| compound | symmetry | theory | remark | Fermi surface area (both spin channels included) [Å⁻²] | average Fermi velocity [×10⁵ m/s] | DOS at E$_F$ [states/(eV atom)] |
|---|---|---|---|---|---|---|
| CaCu$_4$In | F$\bar{4}$3m | TASK | not checked against measurements | 25.8 | 6.68 | 0.443 |
| Ni$_2$Si$_2$Zr | I4/mmm | PBEsol | not checked against measurements | 32.0 | 5.35 | 0.542 |